DFT results

| Crystal | Space group | Method | Bulk modulus B [GPa] |
|---|---|---|---|
| MgRhAl5 | P4/mmm | r²SCAN | 98 |
| orthorhombic Nb$_{2}$Rh$_{3}$Pt$_{3}$ | Pmmm | r²SCAN | 276 |
| monoclinic Sr$_{2}$NbMoO$_{6}$ | P2$_{1}$/c | r2SCAN+U | 169 |
| orthorhombic Y$_{3}$Au$_{4}$Al$_{4}$ | Immm | r²SCAN | 107 |
| orthorhombic V$_{4}$MoCr$_{3}$ | Pmmm | r²SCAN | 135 |
| hexagonal DyAgSn | P6$_{3}$mc | r²SCAN | 80 |
| orthorhombic NbRhS$_{4}$ | Pmn2$_{1}$ | r2SCAN+rVV10 | 47 |
| rhombohedral ScNb$_{3}$Fe$_{8}$ | R3m | r²SCAN | 156 |
| hexagonal Ta$_{2}$FeGa$_{3}$ | P6$_{3}$/mmc | r²SCAN | 180 |
| cubic RbMgF$_{3}$ | - | r²SCAN | 77 |
| tetragonal Ta$_{4}$ZnSi | I422 | r²SCAN | 215 |
| trigonal LaYPt$_{2}$Ga$_{2}$ | P-3m1 | r²SCAN | 101 |
| monoclinic Mg$_{8}$Ni$_{2}$Pt | C2/m | r²SCAN | 55 |
| monoclinic AgPS$_{2}$ | C2/c | r²SCAN | 23 |
| monoclinic MoRhPt$_{6}$ | C2/m | r²SCAN | 282 |
| monoclinic Sr$_{4}$RhPt | C2/c | r²SCAN | 31 |